Calculated properties

optB88-vdW gives the (11-20) surface of Hf3NbC2Si2 in P3m1 (6.4 Å film) a WF of 3.63 eV.

r2SCAN meta-GGA gives In_Ga in BaMg2Ag2Ga2 in R-3m (site fraction 1/8) a substitution energy E_sub of 0.01 eV.

HSE06+D3(BJ) gives TaTe3 in P21/m a theoretical HOMO-LUMO energy gap ΔE_HL of 0.000 eV.

r2SCAN meta-GGA predicts that the (001) ScTiNi surface in Pnma (7.3 Å thin film) has an electronic density of states near the Fermi level (within about 0.2 eV) of 1.066 states/eV per atom.

r2SCAN meta-GGA gives Ti2MoAu in Fm-3m an electronic density of states near the Fermi level (within about 0.4 eV) of 0.821 states/eV per atom.

rev-vdW-DF2 gives the (11-20) Ta3W2Mo surface in P3m1 (6.8 Å thin film) (remark: doubtful) an electronic density of states near the Fermi level (within about 0.2 eV) of 0.998 states/eV per atom.

r2SCAN meta-GGA gives Mn5BGe3 in P63/mcm a lattice parameter a of 7.197 Å and a cell parameter along the c axis of 4.966 Å.

r2SCAN meta-GGA gives Sn substituting for Sb in TiNb2Sb in P42/mmc (1 in 8) a lattice parameter a of 5.252 Å, a cell parameter along the c axis of 5.277 Å, a ⟨d⟩ from the doped site to its 12 NNs of 2.953 Å and a change in cell volume per atom of 0.188 %.

r2SCAN meta-GGA predicts that neutral V_P (site 3 of 4) in GaAlB2P4 in Cm (32-atom supercell, elemental reference states) has a formation energy E_f of 4.27 eV.

HISS gives the (100) Ta4W4Mo3 surface in C2/m (14.3 Å thin film) an electronic density of states near the Fermi level (within about 0.2 eV) of 0.595 states/eV per atom.

r2SCAN meta-GGA gives Sb_Ge (4-fold site) in Ba2Cu4SnGe3 in C222 (site fraction 1/9) a substitution energy E_sub of -0.40 eV.

SCAN predicts that La2Ti13Se12 in C2/m (far pair) has an electronic density of states near the Fermi level (within about 0.4 eV) of 0.687 states/eV per atom.

r2SCAN+SOC predicts that Sr2SnSb2 in P4/mbm has a heat of formation of -0.82 eV per atom.

SevenNet-l3i5 (machine-learned potential) predicts that Gd2ZrO5 in Cmcm has a volume of 16.5 A^3/atom.

AM05 gives neutral V_Sb (next to 2 Al and 2 Ga) in GaAl3Sb4 in Amm2 (simulation box of 32 atoms) a theoretical HOMO-LUMO energy gap ΔE_HL of 0.000 eV.

DFT (PBEsol) predicts that the (11-20) MgInVCl6 surface in P312 (6.3 Å thin film) has an IP of 5.53 eV.

HSE06 hybrid DFT predicts that the (11-20) HgZn4Te5 surface in R3m (8.7 Å thin film) has a theoretical VBM–CBM gap of 2.16 eV.

DFT-LDA gives Sb_Ge in rhombohedral zinc germanate (site fraction 1/6) (remark: doubtful: it includes the strain energy of another functional's geometry) a substitution energy E_sub of 2.54 eV.

r2SCAN meta-GGA predicts that the (010) CaCuBi surface in Pnma (4.6 Å thin film) (remark: doubtful) has a surface energy per unit area of 0.78 J m⁻².

EV93 predicts that corundum-type titanium(III) oxide (remark: doubtful: the average over energy may be far from the value at the Fermi level itself, and can even change the other way) has an electronic density of states near the Fermi level (within about 0.4 eV) of 0.574 states/eV per atom.

DFT (PBEsol) gives neutral Nb_Hf in Hf4NbN4 in I4/m (36-atom supercell, elemental reference states) a formation energy E_f of 1.04 eV.

HSE06 hybrid DFT predicts that the (110) AgCu4 surface in P4/mmm (7.6 Å thin film) has a WF of 4.31 eV.

HSE06 hybrid DFT predicts that the (0001) VPd3 surface in P63/mmc (8.8 Å thin film) (remark: doubtful: the cells may be in different spin or electronic states, so their differences needn't come from the stated change) has a net magnetization of 0.49 μB/atom.

r2SCAN meta-GGA gives neutral V_F (site 2 of 2) in CsPd2F5 in C2/c (simulation box of 32 atoms) an average outward movement of the atoms coordinating the defect site of -0.450 Å and a largest atomic shift in the host crystal of 1.220 Å.